Calculated properties

crystal, case, theory, remark, segregation energy from a substitutional site in bulk Ru (negative if bound) [eV]
Cr at the (21-31) twin boundary in hcp Ru, "substituting for Ru 0.9 Å from the boundary plane, one solute atom per 0.93 nm²", DFT-r2SCAN, this method missed its lab check, -0.26